Computed values

With BEEF-vdW, we obtain for Au9In4 in P-43m a computed electronic band gap of 0.00 eV.
With vdW-DF-cx, we obtain for LiFeI4 in P2/m (spins ferromagnetic) a computed electronic band gap of 0.00 eV.
Calculations on SnHgS2 in P-3m1 with WC yield a computed electronic band gap of 0.00 eV.
With hybrid DFT (HSE06), we obtain for orthorhombic BaSrPt₂Ge₆ in Amm2, #38 a computed electronic band gap of 0.00 eV.
With mBEEF, we obtain for monoclinic Mg₃Y₂Co₂ in C2/m, #12 a computed electronic band gap of 0.00 eV.
With vdW-DF2, we obtain for triclinic C₂₀H₁₄N₄ in P-1, #2 (under 6 GPa) a computed electronic band gap of 1.70 eV.
Calculations on hexagonal W₂MoSe₆ in P-6m2, #187 (under 1 GPa) with r2SCAN+D3(BJ) yield a computed electronic band gap of 1.04 eV.
With rVV10, we obtain for hexagonal MnNiGe in P6₃/mmc, #194 (ferromagnetic alignment) a computed electronic band gap of 0.00 eV.
With DFT (r2SCAN), we obtain for rhombohedral SnSb₃ in R-3m, #166 (uniaxial strain ε = -1% along [11-20]) a computed electronic band gap of 0.00 eV.
With TPSSh, we obtain for orthorhombic MgHgTe₂ in Pmn2₁, #31 (uniaxial strain ε = +0.75% along [010]) a computed electronic band gap of 1.27 eV.
Calculations on hexagonal AlB₂N₃ in P6₃/m, #176 with M08-SO yield a computed electronic band gap of 6.52 eV.
Calculations on rhombohedral NaScAg₂Cl₆ in R3, #146 (under 6 GPa) with DFT (PBEsol) yield a computed electronic band gap of 2.60 eV.